HSE06-D3(BJ)//r2SCAN+rVV10 run on amorphous SiO2 with 4.1 OH per 100 Å² of surface, reaction O-H* + Ru(dmpd)2 → O-Ru(dmpd)* + Hdmpd (Ru(dmpd)2 = bis(2,4-dimethylpentadienyl)ruthenium) at a full inhibitor layer of acetic acid (bound by AcOH + OH* → C2H3O2* + H2O; 3.4 per nm²), less one molecule per cell,, 1.45 nm² periodic slab model (remark: not checked against measurements; a lower path may exist; a spectator ligand has slipped on or left its metal; an unconfirmed saddle; one patch of a glass that a learned potential made; the slab has a lower form) finished: transition-state level, with the zero of energy at the separated reactants = 1.37 eV, activation energy from the adsorbed state = 2.23 eV, inhibitor-induced shift in transition-state energy (inhibited minus uninhibited surface, each at its best site) = 1.19 eV